Computed values

Calculations on S on Si's site next to interstitial F in diamond cubic Si (Fd-3m) (charge 0, spin 1/2, about Cs symmetry, nucleus: Si with 4 Si at 2.36 to 2.37 Å, 8.06 Å from the atom with the most spin) with PBEsol on HSE06 geometries (remark: probably depends on the cell's size; sensitive to the k-mesh; the isotropic part lacks core polarization) yield a ²⁹Si isotropic hf coupling (Axx + Ayy + Azz)/3 of -19.7 MHz and an anisotropic ²⁹Si hyperfine constant b (A∥ = a + 2b) of -0.24 MHz.

Calculations on S on C's site in 4H-SiC (P63mc) (4H polytype, charge +1, spin 1/2, on the hexagonal site of C, about Cs symmetry, nucleus: Si with 4 C at 1.87 to 1.89 Å, 3.12 Å from the atom with the most spin, mean of 2 alike) with PBEsol on HSE06 geometries (remark: rough, as it's sensitive to the k-mesh; the isotropic part lacks core polarization) yield a ²⁹Si isotropic hf coupling (Axx + Ayy + Azz)/3 of -22.9 MHz and an anisotropic ²⁹Si hyperfine constant b (A∥ = a + 2b) of -1.32 MHz.